We ran scalar-relativistic CCSD(T) on a neutral Fe atom interacting with a neutral Zr atom in vacuum (lowest-energy state found, classical scattering from the repulsive branch, as a function of c.m. collision energy) (remark: not checked against measurements; a point of its curve is missing; less sure, as one determinant describes the pair poorly) and found that its transport cross section at 100 eV is 3.51 Å², its transport cross section at 300 eV is 2.31 Å², its transport cross section at 1000 eV is 1.34 Å² and its transport cross section at 3000 eV is 0.699 Å².
We ran PBEsol ΔSCF on r²SCAN+rVV10 geometries on an O atom (in C2H3O; bonded to C, and to Ru of the surface) of reacted MeCHO (split into C2H3O (on Ru) and H (on Ru)) on clean (0001) surface of ruthenium (adsorbate coverage of 0.99 per nm²) (remark: other products may be lower) and found that its Fermi-referenced O 1s XPS binding energy calibrated to a single measured peak is 531.02 eV.
When the carbon-carbon pair (C_i–C_Si) in silicon-I (charge 0, spin 1, about D2d symmetry, nucleus: Si with 4 Si at 2.35 to 2.36 Å, 9.24 Å from the atom with the most spin, mean of 8 alike) is calculated with PBEsol on HSE06 geometries (remark: the isotropic part lacks core polarization), the ²⁹Si isotropic hyperfine coupling constant is -4.73 MHz and the silicon-29 dipolar hyperfine coupling constant (A∥ − A_iso)/2 is -0.06 MHz.
We ran r²SCAN on HSE06 geometries on the vacancy-aluminum pair (VO–AlHf) in monoclinic hafnium oxide in P21/c (charge 0, spin 1/2, on the O site with 3 Hf at a mean 2.08 Å, about C1 symmetry, nucleus: O with 3 Hf at 2.06 to 2.10 Å, 2.1 Å from the atom with the most spin) (remark: in a test radical the isotropic part was over 25% off the all-electron value) and found that its ¹⁷O hyperfine coupling (A_xx + A_yy + A_zz)/3 is -10.4 MHz and its b(¹⁷O) in A∥ = a + 2b is -3.54 MHz.
When an O atom (bonded to 1 In and 2 Ga; 3.97 Å from the defect) at an O vacancy (charge +2; the missing O was bonded to 2 In and 2 Zn; nearest metals In at 2.0 Å, In at 2.2 Å, Zn at 2.7 Å, Zn at 3.2 Å and Zn at 3.7 Å) in amorphous In-Ga-Zn-O (In:Ga:Zn = 1:3:2) is calculated with LAK on r²SCAN geometries (remark: such values missed their lab check; a learned potential made the glass), the nuclear quadrupole coupling constant C_Q of ¹⁷O is 1.92 MHz.
We ran DFT-r2SCAN on the 14 non-hydroxyl O atoms (those within 4 Å of the defect) at interstitial H (charge +1; as a hydroxyl; nearest metals In at 2.7 Å, In at 2.7 Å, In at 2.9 Å, Ga at 2.9 Å and In at 3.0 Å) in a-InGaO (In:Ga = 1:1) (remark: not checked against measurements; a learned potential made the glass; without the cell's charged background, about 0.2 eV higher per unit of positive charge) and found that its average initial-state O 1s core-level binding energy shift relative to the same atoms in the defect-free structure is 0.01 eV.
We ran DFT-r2SCAN on F on O's site in rutile GeO2 in P42/mnm (charge +1) and found that its Bader atomic charge at a single O site (distance to defect centre: 3.2 Å) is -1.29 e, its average Bader charge of 2 O atoms 3.8 Å from the defect center is -1.29 e and its Bader atomic charge at a single O site (distance to defect centre: 3.9 Å) is -1.30 e.
We ran HSE06 on r²SCAN geometries on an O atom (bonded to 2 In and 1 Ga; 3.75 Å from the defect) at interstitial H (charge -1; as a hydroxyl; nearest metals In at 2.7 Å, In at 2.7 Å, In at 2.7 Å, Ga at 2.8 Å and In at 3.2 Å) in a-InGaO (In:Ga = 3:1) (remark: such values missed their lab check; a learned potential made the glass; metals trap two of the electrons, and in HSE06 such forms are almost never as stable as charge +1; includes a lasting rearrangement of the glass) and found that its nuclear quadrupole coupling constant C_Q of ¹⁷O is 3.30 MHz.
We ran LAK + Boltzmann transport with a constant relaxation time on Sc5Re2C7 in Cmmm (DFT-r2SCAN optimised structure, c_0 < a_0 < b_0) (remark: the same calculation in r2SCAN missed its lab check on Hall coefficients for a constant mean free path; a component's sign depends on the scattering that is assumed; so anisotropic that a polycrystal's value can lie far from the mean) and found that its weak-field ordinary Hall coefficient at 295 K with the magnetic field along the a axis is 6.74 ×10⁻¹⁰ m³/C, its ordinary low-field Hall coefficient R_H for B ∥ b at 295 K (negative for electrons) is 0.497 ×10⁻¹⁰ m³/C, its ordinary part of the weak-field Hall coefficient at 295 K for H//c (R_H < 0 if electron-like) is 19.9 ×10⁻¹⁰ m³/C and its direction-averaged ordinary low-field Hall coefficient R_H at 295 K (negative for electrons) is 9.06 ×10⁻¹⁰ m³/C.
When iridium monosilicide (IrSi) in Pnma (Ir-rich by 0.2 at.%) is calculated with r²SCAN + transition-state theory with r²SCAN vibrations (remark: this method missed its lab check on diffusion in compounds; the perfect crystal would probably distort at 0 K; a lower path may exist; the crystal distorts easily, so it may depend on the cell; may not be converged with the cell's size), the Arrhenius activation energy of the c-axis mass-transport diffusion coefficient of Ir (not the tracer coefficient) at 300 °C is 2.08 eV, the log₁₀(D_c / cm² s⁻¹) for net Ir transport at 100 °C (non-tracer) is -33.9, the log₁₀(D_c / cm² s⁻¹) for net Ir transport at 300 °C (non-tracer) is -24.1, the log₁₀(D_c / cm² s⁻¹) for net Ir transport at 400 °C (non-tracer) is -21.4, the pre-exponential factor of the net-transport (non-tracer) diffusion coefficient of Ir along the c axis is 1e-06 cm²/s and the ΔV* for Ir diffusion ∥ c (net transport, not tracer) is 0.75 atomic volumes.
We ran r²SCAN + SOC + Boltzmann transport with a constant mean free path on LaNiSn2 in Cmcm (at the r2SCAN equilibrium geometry, lattice constants ordered a < c < b) (remark: the same calculation in r2SCAN missed its lab check) and found that its apparent carrier conc. n_Hall at 295 K (from magnitude of avg. R_H) is 1.95 ×10²² cm⁻³ and its μ_H/λ at 295 K (mean free path λ in nm) is 1.75 cm²/(V s).
We ran HSE06 (partly with r²SCAN force constants) + T-matrix and Boltzmann transport on an interstitial iron atom (Fe_i) in beta-gallium oxide (1 × 10^20 defects per cm^3, each with charge +1 and 3 unpaired electrons, no phonon scattering by free carriers) (remark: the same calculation in r2SCAN missed its lab check on dopants that give free carriers; the defect's scattering is probably a little low; leaves out scattering by the defect's spin or reorientation; the longest shear waves are probably too slow; rough, as an atom is too loosely held to be harmonic) and found that its average phonon-defect scattering rate at 1 THz due to force-constant changes only is 0.45 ns⁻¹.
When the reaction Mo(C6H6)(NH3)* → Mo(NH3)* + C6H6* on Mo/N-terminated β-Mo2N(001) is calculated with optB88-vdW//rev-vdW-DF2 (remark: this method puts whole depositions too far uphill; close to its periodic image, so may depend on the cell's size), the reaction energy relative to isolated adsorbed species, without coadsorbate interactions is -0.42 eV.
When an O atom (neighbours Zn at 1.84 Å (which has 3 O), In at 2.09 Å (6 O), In at 2.11 Å (6 O); 3.0 Å from the defect) at an O vacancy (charge 0; the missing O was bonded to 1 In, 1 Ga and 2 Zn; nearest metals Ga at 1.7 Å, In at 1.8 Å, Zn at 2.5 Å, Zn at 2.6 Å and Ga at 3.4 Å) in amorphous InGaZnO4 (cooled at 270 K/ps) (1 eV broadening, energy scale calibrated to ZnO's measured peak) is calculated with r²SCAN with a full core hole (remark: not checked against measurements; a learned potential made the glass), the cross section at the 1st of 3 maxima in the O K-edge NEXAFS spectrum is 1.14 Mb, the σ_peak (O K-edge, 2nd of 3 peaks) is 0.65 Mb and the O K-edge NEXAFS cross section at the 3rd of 3 maxima is 0.63 Mb.
When the Ta(110)/wz-Al0.67Sc0.33N(0001)/Ta(110) heterostructure under short-circuit conditions (8 cation planes thick, ordered alloy with zigzag chains of the rarer cation, bcc Ta strained to fit the film, single domain, planes counted from the interface that the polarization points away from) is calculated with r²SCAN+rVV10 (remark: not checked against measurements; the electrode is strained by up to 5.2%; an interface reacted), the out-of-plane polar cation–anion displacement δ_z in cation plane 7 is 0.50 angstrom and the out-of-plane polar cation–anion displacement δ_z in cation plane 8 is 0.50 angstrom.
We ran r²SCAN ΔSCF on r²SCAN+rVV10 geometries on a Cl atom (in Cl4H2NSi2; bonded to Si; Cl-Si 2.03 Å; one of 3 alike) of the adsorbed product of the step O-Si(SiCl3)Cl2* + NH3 → O-Si(SiCl3)Cl(NH2)* + HCl (earlier: Si2Cl6 binds at O-H and loses Cl as HCl; SiCl3 = trichlorosilyl) on (101) face of alpha-cristobalite SiO2 carrying 4.9 hydroxyls per square nanometre as single silanols (adsorbate coverage of 0.61 per nm²) (remark: its lab check passed, but had no case like this; the product may have lower forms) and found that its Cl 2p3/2 binding energy (referenced to the vacuum level of the adsorbate-free surface, calibrated to one measured line) is 206.13 eV.
When the gas-phase dissociative ionization e⁻ + BH(OMe)2 → B(OMe)2 + H⁺ + 2 e⁻ is calculated with CCSD(T)//ωB97X-D3(BJ) (remark: not checked against measurements), the thermochemical threshold E_th(0 K) is 18.17 eV.
We ran RPBE//rev-vdW-DF2 on TiF4 on the Si/Ti-terminated C54 TiSi2(131) surface (a < b < c setting) (remark: the same calculation in rev-vdW-DF2 missed its lab check; some starts fell apart, so it may be short-lived) and found that its ΔE_ads (negative for stable adsorption) is -1.59 eV and its formation energy referenced to solid Ti and gas-phase HF and H2 is -7.28 eV.
We ran r²SCAN+rVV10 on the reaction Si-C + H2 → Si-H + H-C of one molecule with one Si-C bond in H-containing amorphous SiBCN (8 at.% H, simulated as Si28B24N54C8H10) (one site chosen for a low TS energy: bond length 1.82 Å, Si under attack bound to 3 N and 1 C, departing C bound to 1 B and 2 Si at 106° and 133° from the bond) (remark: the glass is a bond-switching model; other bonds change too; this glass's gap and easiest reactions may be those of defects; counted from a lower form of the glass) and found that its ZPE correction to the energy of the unreacted molecule next to the bond (relative to the free gas and bare glass) is 0.06 eV.
We ran scalar-relativistic ωB97M-V on a neutral Sr atom interacting with a neutral Hf atom in vacuum (lowest-energy electronic solution found, vs. two non-interacting atoms) (remark: not checked against measurements) and found that its interaction energy at a separation of 0.8 Å is 567.9 eV, its interaction energy at a separation of 0.9 Å is 353.4 eV and its interaction energy at a separation of 1 Å is 225.3 eV.
We ran DFT-r2SCAN on interstitial F at the coincidence interface of NiAl(110) with Si-terminated 3C-SiC(111) (most stable interstitial site, one solute atom per 1.16 nm², matched at 10:14 surface cells, rotated by 10.9°, SiC strained by 1.4% and -0.6%) (remark: not checked against measurements; an idealized interface, with no sites tried inside the SiC) and found that its ΔE_seg (bulk interstitial reference in NiAl, negative = segregation favored) is -2.90 eV.
We ran B2GP-PLYP-D3(BJ)//ωB97X-D3(BJ) on gaseous GeH(OH)3 (name: trihydroxygermane) (remark: not checked against measurements) and found that its ionisation energy (vertical) is 11.68 eV and its ionization energy (adiabatic) is 10.76 eV.
When the aqueous cleavage of the Si-Si bond of Si(OH)-Si across the dimer of a nine-atom cage cut from Si(100) and capped with H (a cluster model of silicon) by HF (microsolvated by 3 extra waters, 1 mol/L etchant, associative route) is calculated with PBE0-D3(BJ)/SMD//B3LYP-D4 (remark: this method missed its lab check), the ΔG(separated reactants → reactant complex) at 25 °C is 14.7 kJ mol⁻¹, the Gibbs free energy of the first intermediate (adduct) relative to the separated reactants at 25 °C is 55.9 kJ mol⁻¹, the ΔG(TS2, Si–Si cleavage) vs. separated reactants at 25 °C is 62.8 kJ mol⁻¹, the G(INT2) − G(separated reactants) at 25 °C (bond broken, new group on the center) is 51.5 kJ mol⁻¹, the TS3 Gibbs energy vs. free reactants (2 H transfers, 25 °C) is 48.6 kJ mol⁻¹ and the Gibbs free energy of the product complex relative to the separated reactants at 25 °C is -65.0 kJ mol⁻¹.
We ran LAK + Landauer transport on the antiphase boundary on (1 1 0) with displacement vector 1/2[1 -1 0] in L12 Al3Li (remark: the same calculation in r2SCAN missed its lab check on pure metals' clean boundaries) and found that its areal resistance is 0.194 fΩ m², its ⟨R⟩, average electron reflection probability is 14.9 % and its ballistic Landauer conductance per unit area is 0.7700 ×10¹⁵ S/m².